- La2TiNbGe2 in P-4m2, +1% biaxial strain in the (001) plane: PBEsol+DMFT largest persistent d-electron local moment in the paramagnet 0.228 μ_B, maximum equal-time d-shell moment 1.766 μ_B, quasiparticle mass enhancement 1.087
- dicobalt nitride (Co2N) in Pnnm, +3.6% shear strain between [001] and [100]: PBEsol+DMFT largest persistent d-electron local moment in the paramagnet 0.275 μ_B, maximum equal-time d-shell moment 1.543 μ_B, quasiparticle mass enhancement 1.608
- ordered Mo2BSn0.5Ge0.5 in P-6m2: PBEsol+DMFT largest persistent d-electron local moment in the paramagnet 0.084 μ_B, maximum equal-time d-shell moment 1.744 μ_B, quasiparticle mass enhancement 1.097
- PdNi8 in I4/mmm: PBEsol+DMFT largest persistent d-electron local moment in the paramagnet 0.375 μ_B, maximum equal-time d-shell moment 1.044 μ_B, quasiparticle mass enhancement 2.416
- Mn3Pt2 in P4/mmm, +2% uniaxial strain along [100]: PBEsol+DMFT (remark: not the ground state) largest persistent d-electron local moment in the paramagnet 3.887 μ_B, maximum equal-time d-shell moment 3.998 μ_B
- PtRhAl2 in Fm-3m: PBEsol+DMFT largest persistent d-electron local moment in the paramagnet 0.119 μ_B, maximum equal-time d-shell moment 1.107 μ_B, quasiparticle mass enhancement 1.092
- FeC2N2SeS in Cm: PBEsol+DMFT (remark: not the ground state) largest persistent d-electron local moment in the paramagnet 3.767 μ_B, maximum equal-time d-shell moment 3.809 μ_B
- TaTiSiC3 in P3m1: PBEsol+DMFT largest persistent d-electron local moment in the paramagnet 0.032 μ_B, maximum equal-time d-shell moment 1.460 μ_B, quasiparticle mass enhancement 1.029
- molybdenum dinitride (MoN2) in P-6m2, at 5 GPa: PBEsol+DMFT largest persistent d-electron local moment in the paramagnet 0.011 μ_B, maximum equal-time d-shell moment 1.661 μ_B
- CaNi2Sn2O7 in I4/mmm: PBEsol+DMFT (remark: not the ground state) largest persistent d-electron local moment in the paramagnet 1.887 μ_B, maximum equal-time d-shell moment 1.916 μ_B
- Sc2Ru3Sn in C2/m: PBEsol+DMFT largest persistent d-electron local moment in the paramagnet 0.106 μ_B, maximum equal-time d-shell moment 1.432 μ_B, quasiparticle mass enhancement 1.137
- chromium nitride (CrN) in P-6m2, on the lattice of MoN: PBEsol+DMFT largest persistent d-electron local moment in the paramagnet 0.987 μ_B, maximum equal-time d-shell moment 2.262 μ_B, quasiparticle mass enhancement 1.965
- CrRh4 in I4/m: PBEsol+DMFT largest persistent d-electron local moment in the paramagnet 1.860 μ_B, maximum equal-time d-shell moment 2.768 μ_B, quasiparticle mass enhancement 2.129
- vanadium disulfide (VS2) in P42/mnm: PBEsol+DMFT largest persistent d-electron local moment in the paramagnet 0.446 μ_B, maximum equal-time d-shell moment 1.852 μ_B, quasiparticle mass enhancement 1.397
- HfZrMn4 in F-43m: PBEsol+DMFT largest persistent d-electron local moment in the paramagnet 0.812 μ_B, maximum equal-time d-shell moment 2.180 μ_B, quasiparticle mass enhancement 1.850
- RuPSe in P21/c, +0.75% biaxial strain in the (001) plane: PBEsol+DMFT largest persistent d-electron local moment in the paramagnet 0.000 μ_B, maximum equal-time d-shell moment 1.430 μ_B
- MgTiIrAl in F-43m, +0.8% biaxial strain in the (001) plane: PBEsol+DMFT largest persistent d-electron local moment in the paramagnet 0.000 μ_B, maximum equal-time d-shell moment 1.637 μ_B
- Nb3N2 in R-3c: PBEsol+DMFT largest persistent d-electron local moment in the paramagnet 0.060 μ_B, maximum equal-time d-shell moment 1.646 μ_B, quasiparticle mass enhancement 1.093
- LuCo2Ge2 in I4/mmm: PBEsol+DMFT largest persistent d-electron local moment in the paramagnet 0.169 μ_B, maximum equal-time d-shell moment 1.396 μ_B, quasiparticle mass enhancement 1.310
- Sr3Mg2CoO6 in C2: PBEsol+DMFT largest persistent d-electron local moment in the paramagnet 2.842 μ_B, maximum equal-time d-shell moment 2.873 μ_B
- L12 NbZn3: PBEsol+DMFT largest persistent d-electron local moment in the paramagnet 0.143 μ_B, maximum equal-time d-shell moment 1.778 μ_B, quasiparticle mass enhancement 1.138
- BaMnSO in P21/m, +1% biaxial strain in the (010) plane: PBEsol+DMFT largest persistent d-electron local moment in the paramagnet 4.744 μ_B, maximum equal-time d-shell moment 4.771 μ_B
- β-NbNO: PBEsol+DMFT largest persistent d-electron local moment in the paramagnet 0.000 μ_B, maximum equal-time d-shell moment 1.409 μ_B
- Ti4AuAg in P4/mmm: PBEsol+DMFT largest persistent d-electron local moment in the paramagnet 0.108 μ_B, maximum equal-time d-shell moment 1.677 μ_B, quasiparticle mass enhancement 1.166
- LiYPdSi in F-43m: PBEsol+DMFT largest persistent d-electron local moment in the paramagnet 0.000 μ_B, maximum equal-time d-shell moment 0.778 μ_B
- ordered Ta0.5Nb0.5N in P-62m: PBEsol+DMFT largest persistent d-electron local moment in the paramagnet 0.000 μ_B, maximum equal-time d-shell moment 1.566 μ_B, quasiparticle mass enhancement 1.037
- Fe2Ni3Ag in P4/mmm: PBEsol+DMFT largest persistent d-electron local moment in the paramagnet 2.235 μ_B, maximum equal-time d-shell moment 2.581 μ_B
- W2CrSe4Te2 in P3m1, -3.6% uniaxial strain along [0001]: PBEsol+DMFT (remark: not the ground state) largest persistent d-electron local moment in the paramagnet 0.230 μ_B, maximum equal-time d-shell moment 2.124 μ_B
- Hf2Ti3NbN6 in P-3m1: PBEsol+DMFT largest persistent d-electron local moment in the paramagnet 0.133 μ_B, maximum equal-time d-shell moment 1.597 μ_B, quasiparticle mass enhancement 1.152
- Mg3Mn3Se4Te2 in P3m1, +1% biaxial strain in the (0001) plane: PBEsol+DMFT (remark: not the ground state) largest persistent d-electron local moment in the paramagnet 4.841 μ_B, maximum equal-time d-shell moment 4.858 μ_B
- Ti4As5 in I4/m: PBEsol+DMFT largest persistent d-electron local moment in the paramagnet 0.099 μ_B, maximum equal-time d-shell moment 1.576 μ_B, quasiparticle mass enhancement 1.138
- YRh3Sn2 in P6mm: PBEsol+DMFT largest persistent d-electron local moment in the paramagnet 0.040 μ_B, maximum equal-time d-shell moment 1.147 μ_B, quasiparticle mass enhancement 1.078